| Formula | Space group | experimental value | Method | Remark | Energy of formation [eV per atom] |
|---|---|---|---|---|---|
| BaLa₂Ni | R3m, #160 | - | BLYP | doubtful: it includes the strain energy of another functional's geometry | -0.2 |
| ordered LiGe₀.₅Si₀.₅S₂ | Fmm2, #42 | - | LDA | doubtful: it includes the strain energy of another functional's geometry | -0.9 |
| Zr₂RuZn₂ | I4/mmm, #139 | - | PET-OMat-S (machine-learned potential) | - | -0.3 |
| SrMoO4 | Cmcm | SrMoO4 (I41/a): formation enthalpy = -370 kcal/mol (298 K) | r²SCAN | - | -2.7 |